DFT results

V_O + Cl near the interface of a-La2O3 on a-SiO2, 0.5 angstroms inside the La2O3 (amorphous) from interface 1 | HISS (remark: one site in one model; includes a wider rearrangement of the stack; its depth differs with its charge; the same calculation in HSE06 missed its lab check) | (+1/-1) charge transition level above the a-La2O3 VBM: 3.71 eV